[optB88-vdW//rev-vdW-DF2] *RhCl₃ → *RhCl₂ + *Cl on Rh(111) predosed with silicon to 9.9 atoms nm⁻², surface cell area 1.01 nm² (remark: the same calculation in rev-vdW-DF2 missed its lab check on clean surfaces' barriers; a bond is so stretched that an adsorbate may be little more than its pieces; it may split as it lands): forward barrier E_a,fwd, referenced to the adsorbed reactant = 0.24 eV
[r2SCAN+rVV10//rev-vdW-DF2] surface reaction HCOOH* → HCO* + OH* on Mo(321) precovered with 2.4 (Cp)/nm², surface cell area 1.67 nm² (remark: the same calculation in rev-vdW-DF2 missed its lab check on clean surfaces' barriers; the layer has a lower arrangement that the search missed): forward barrier E_a,fwd, referenced to the adsorbed reactant = 0.17 eV
[rev-vdW-DF2] reaction Ru(acac)2(CO)₂* → Ru(CH₃C(O)CHC(CH₂)O)(acac)(CO)₂* + H* on Ru(0001) precovered with 5.0 O per nm², 1.59 nm² cell, acac: acetylacetonate (remark: this method missed its lab check on clean surfaces' barriers): forward barrier E_a,fwd, referenced to the adsorbed reactant = 0.07 eV, ΔE_a,app (covered − clean), with gas-phase reference states = 0.35 eV
[r2SCAN+rVV10//rev-vdW-DF2] decomposition of adsorbed Mo(NH₃)I₂ to adsorbed MoI₂ and NH₃ over the Mo/N-terminated (001) surface of β-Mo₂N (remark: the same calculation in rev-vdW-DF2 missed its lab check; the barrier may be far too high, as the path may not begin at the reactant's lowest pose): forward barrier E_a,fwd, referenced to the adsorbed reactant = 0.70 eV
[optB88-vdW//rev-vdW-DF2] HBr* dissociation into Br* and H* on the Si-terminated HfSi (210) slab, axes labelled so that b < c < a (remark: the same calculation in rev-vdW-DF2 missed its lab check; the saddle is mainly another motion than the bond's breaking): forward barrier E_a,fwd, referenced to the adsorbed reactant = 0.03 eV, TS energy vs. gas-phase reactant = -0.59 eV
[optB88-vdW//rev-vdW-DF2] reaction Ir(EtCp)(chd)* → Ir(EtCp)* + chd* on Ir(111) precovered with 3.7 NH per nm², 1.61 nm² cell, chd: 1,3-cyclohexadiene (remark: the same calculation in rev-vdW-DF2 missed its lab check on clean surfaces' barriers; the layer has a lower arrangement that the search missed; the search may have missed a lower arrangement of the layer; DFT didn't follow the whole path): forward barrier E_a,fwd, referenced to the adsorbed reactant = 1.50 eV, TS energy vs. gas-phase reactant = 0.35 eV
[rev-vdW-DF2] the reaction Al(iPr-amd)(CH3)* → Al(iPr-amd)* + CH3* on Al-terminated NiAl(100), iPr-amd: N,N'-diisopropylacetamidinate (remark: this method missed its lab check; a much lower path may exist): forward barrier E_a,fwd, referenced to the adsorbed reactant = 1.14 eV
[rev-vdW-DF2] Al(CH₃)₂Cl* dissociation into Al(CH₃)Cl* and CH₃* on the Al/Ru-terminated RuAl(110) surface (remark: this method missed its lab check; it probably has a faster way to split): forward barrier E_a,fwd, referenced to the adsorbed reactant = 0.09 eV, TS energy vs. gas-phase reactant = -1.85 eV
[rev-vdW-DF2] SiH₃N(CH₃)₂* → SiH₂N(CH₃)₂* + H* on tetragonal WSi₂(112), Si-terminated, 4.8 CH₃ nm⁻² precoverage, surface cell area 1.24 nm² (remark: this method missed its lab check on clean surfaces' barriers; the surface itself rearranges): forward barrier E_a,fwd, referenced to the adsorbed reactant = 1.39 eV, TS energy vs. gas-phase reactant = 1.08 eV
[r2SCAN+rVV10//rev-vdW-DF2] reaction Al(hfac)I2* → AlI2* + hfac* on Al/Cu-terminated θ-CuAl2(101), hfac: hexafluoroacetylacetonate (remark: the same calculation in rev-vdW-DF2 missed its lab check; DFT didn't follow the whole path): forward barrier E_a,fwd, referenced to the adsorbed reactant = 0.69 eV, TS energy vs. gas-phase reactant = -1.37 eV